Calculated properties

r2SCAN+rVV10//rev-vdW-DF2 run on SiH4(ads) → SiH3(ads) + H(ads) on Mo(110) at an I precoverage of 6.2 nm⁻², surface cell area 1.12 nm² (remark: the same calculation in rev-vdW-DF2 missed its lab check on clean surfaces' barriers; an adsorbed state may be short-lived; the saddle is mainly another motion than the bond's breaking) finished: reverse activation barrier from the separately adsorbed products = 1.43 eV
RPBE//rev-vdW-DF2 run on surface step CH3CH2OH* + F* → CH3CH2O* + HF* on an Ru(0001) slab carrying 11.8 preadsorbed F atoms per nm², surface cell area 1.02 nm² (remark: an adsorbed state may be short-lived) finished: reverse activation barrier from the separately adsorbed products = 1.04 eV